With r2SCAN+rVV10, we obtain for C8H20AsLiO4 (space group C2/c, monoclinic) (at a pressure of 3 GPa) a magnetization M of 0.06 μ_B/atom.

Calculations on W4Nb2C3N3 (space group P3m1, trigonal) with DFT-PBEsol yield a second-order elastic constant C33 of 826.3 GPa, a second-order elastic constant C44 of 210.8 GPa, a ν_VRH of 0.246, a speed of sound (longitudinal, polycrystalline) of 7.124 km s⁻¹, a polycrystalline transverse sound velocity of 4.134 km s⁻¹ and a θD^el of 624.9 K.

With LDA (VWN), we obtain for GdSn3 (space group Pm-3m) (remark: not the ground state; doubtful) an average vF of 4.994 10⁵ m/s.

Calculations on TiNbCSi (space group R3m, rhombohedral) with PET-MAD-S 1.6 (machine-learned potential) yield a second-order elastic constant C44 of 116.5 GPa, a ν_VRH of 0.249, a speed of sound (longitudinal, polycrystalline) of 7.470 km s⁻¹, a polycrystalline transverse sound velocity of 4.319 km s⁻¹ and a θD^el of 600.1 K.

Calculations on silver metasilicate (Ag2SiO3) (space group P212121, orthorhombic) (+0.75% (001) biaxial strain) with B3LYP yield a theoretical smallest direct gap of 2.451 eV.

With DFT (LDA), we obtain for Pb4Bi4Se5Te5 (space group Pm) (+2.4% biaxial strain in the (001) plane, other dimensions held) a theoretical smallest direct gap of 0.508 eV.

Calculations on InFe2Hf2 (space group P4/mbm, tetragonal) (at the lattice parameters of Ti2Fe2In) with DFT-r2SCAN yield a density of states within about 0.2 eV of the Fermi energy of 0.527 states/eV per atom, a spin polarisation near the Fermi level of -15.84 % and a highest spin magnetic moment among all atomic sites of 1.934 μ_B.

Calculations on CuMo4Ti (space group F-43m, cubic) with DFT-r2SCAN yield a volume of 16.3 Å³ per atom.